The reaction SiH4(g) + H* → SiH3* + H2(g) (exchange with a surface group; the molecule's Si atom gives one of its own H atoms to the leaving group, and takes the surface's) at a surface Si atom on Si(001)-(2×1):H with a single P atom directly beneath the reaction site (A = 2.36 nm² per surface cell) was studied in transition-state theory on rev-vdW-DF2//r2SCAN+rVV10 (remark: not checked against measurements), where its decadic logarithm of the rate per available site in 1/s, from the gas phase over the barrier, at 1 Torr and 400 °C equals -10.1, its decadic logarithm of the rate per available site in 1/s, from the gas phase over the barrier, at 1 Torr and 600 °C equals -6.3, its decadic logarithm of the rate per available site in 1/s, from the gas phase over the barrier, at 1 Torr and 800 °C equals -4.0 and its decadic logarithm of the rate per available site in 1/s, from the gas phase over the barrier, at 1 Torr and 1000 °C equals -2.3.
Within optB88-vdW//rev-vdW-DF2, the reaction PH* → H* + P* on Ni/Si-terminated NiSi(010) (axes b < a < c) (remark: the same calculation in rev-vdW-DF2 missed its lab check) is found to have an energy barrier for the surface reaction from the adsorbed initial state of 0.17 eV.
A H interstitial defect in ordered Hf$_{0.5}$Zr$_{0.5}$O$_{2}$ [Pc] (polar orthorhombic phase, Hf and Zr in alternate (001) planes, charge 0, spin 1/2, about C1 symmetry, nucleus: O with 2 Hf at 2.12 to 2.27 Å and 2 Zr at 2.14 to 2.22 Å, 2.22 Å from the atom with the most spin) was studied in HSE06 (remark: this charge is never the stable one), where its isotropic ¹⁷O hyperfine constant A$_{iso}$ equals -11.6 MHz, its axial component of the ¹⁷O hyperfine tensor, (A∥ − A$_{iso}$)/2 equals -6.42 MHz, its Voronoi spin population of the atom equals 0.056 electrons, its s-projected spin magnetization within the atom's PAW sphere equals 0.001 electrons and its atomic p spin population ρ$_{p}$ (PAW sphere) equals 0.023 electrons.
Within r2SCAN, Ti substituting for Si at the coincidence interface of C54 TiSi2(001) with Ti-terminated TiN(111) (area per antisite 1.38 nm², commensurate at 7:19 surface cells, twist angle of 4.2°, in-plane strains of -3.1% and -3.6% in TiN, lattice axes labelled a < b < c) (remark: this method missed its lab check; an idealized interface, with no sites tried inside the TiN; a lower, rearranged form isn't counted; may not be fully relaxed; the host has moments that may be an artifact; the interface was relaxed in a higher electronic state; the conductor would break within itself first) is found to have a Rice–Wang strengthening energy per antisite atom on the TiN fracture surface (positive if strengthening, negative if embrittling) of 0.86 eV and a change in work of separation normalized by interface area, antisite atom on the TiN fracture surface of 0.10 J/m^2.
H-terminated Si(110) (one H per top Si atom) with 7.2 H per nm² replaced by F (surface area of 1.25 nm² per cell) was studied in HSE06//r2SCAN+rVV10 (remark: r2SCAN+rVV10 missed its lab check on level shifts), where its modification-induced vacuum level shift, measured against the potential deep inside the slab equals 1.37 eV.
TiO$_{2}$ in its anatase form ((101) thin film, +3% in-plane biaxial strain, C2/m, in the ideal anatase cell setting) was studied in PBEsol (remark: the same calculation in PBEsol on the r2SCAN+rVV10 structure missed its lab check), where its electronic dielectric constant along a equals 7.11, its b-axis optical permittivity equals 6.51 and its optical permittivity ε$_{∞}$ along c equals 6.25.
Within HSE06, an In monovacancy in IGZO [P2/m] (Ga and Zn ordered in rows, charge -2, spin 1/2, on the In site with 6 O at a mean 2.19 Å, about Cs symmetry, nucleus: Ga with 5 O at 1.87 to 2.19 Å, 3.7 Å from the atom with the most spin, mean of 2 alike) is found to have an e²qQ/h for ⁶⁹Ga of 10.5 MHz, an asymmetry parameter η of 0.19 and a Voronoi spin population of the atom of -0.001 electrons.
CsCl-structured RuAl(110) with a thin TaN capping layer made by melt-quenching (film areal density 44×10¹⁴ cm⁻², averaged over 2 structural models, A = 101 Å²) was studied in r2SCAN (remark: a learned potential made the layer), where its mean length of the Al–Ta bonds joining the added atoms to the substrate equals 2.88 Å and its mean length of the Ru–Ta bonds joining the added atoms to the substrate equals 2.81 Å.
A Zn atom (bonded to 5 O at 2.00 to 2.28 Å; 3.8 Å into the amorphous InGaZnO4 from the interface) in a stack of a-HfO$_{2}$ on a-InGaZnO$_{4}$ was studied in PBEsol ΔSCF on HSE06 geometries (remark: atoms' shifts narrowly missed their lab check; one small model of the interface), where its Zn 2p BE shift (reference: mean peak position inside the amorphous InGaZnO$_{4}$ film) equals 0.10 eV, its initial-state contribution to the Zn 2p core-level shift relative to the mean line inside the amorphous InGaZnO$_{4}$ equals 0.07 eV and its final-state contribution to the Zn 2p core-level shift relative to the mean line inside the amorphous InGaZnO$_{4}$ equals 0.03 eV.
Within LAK on r2SCAN geometries, a Zn atom (neighbours O at 2.01, 2.03, 2.06 and 2.07 Å; H at 1.92 Å; nearest metal In at 3.19 Å; 1.92 Å from the defect) at an O vacancy holding one H (charge 0; as H on metal; the missing O was bonded to 1 In, 1 Ga and 1 Zn; nearest metals In at 1.9 Å, Zn at 2.1 Å, Ga at 2.3 Å, In at 3.3 Å and In at 3.4 Å) in amorphous In-Ga-Zn-O (In:Ga:Zn = 2:3:1) (remark: not checked against measurements; a learned potential made the glass; it may ionize in a larger cell; the isotropic part lacks core polarization; this form is never the stable one in HSE06) is found to have an A$_{iso}$(⁶⁷Zn) of 20.9 MHz, a principal ⁶⁷Zn hyperfine coupling constant of smallest magnitude of 18.0 MHz, a principal ⁶⁷Zn hyperfine coupling constant of intermediate magnitude of 19.5 MHz and a principal value of A(⁶⁷Zn) with the largest magnitude of 25.3 MHz.
One CH4 molecule in densified amorphous SiO2 (at one cell's bottleneck, in a ring of 8 Si and 8 O atoms, centred 1.65 Å from the nearest atom of the undisturbed glass, closest contact H to O 1.94 Å) was studied in PBE0-D3(BJ) on r2SCAN+rVV10 geometries (remark: not checked against measurements; the glass is a bond-switching model), where its energy barrier for permeation from the gas phase to the highest saddle point on the most favourable path through the glass equals 2.45 eV and its migration barrier from the lowest-energy site to the highest saddle point on the most favorable path through the glass equals 2.58 eV.
Within r2SCAN+rVV10, pseudomorphic Ir on Mo(100) (remark: this method missed its lab check on wetting; the slab's magnetism may be an artefact) is found to have a formation energy per atom of monolayer 1 relative to the unstrained bulk metal (negative = wetting) of -0.53 eV, an incremental formation energy per atom of layer 2 vs. unstrained bulk metal of 0.85 eV, an incremental formation energy per atom of layer 3 vs. unstrained bulk metal of 0.60 eV, a change in surface free energy from the first ML at 0 K, with the metal chemical potential set to the bulk metal of -0.86 J/m^2, a binding energy per atom of the first monolayer relative to free atoms (positive = bound) of 8.11 eV and a burial energy per atom of the first monolayer, below the substrate's top layer of 0.84 eV.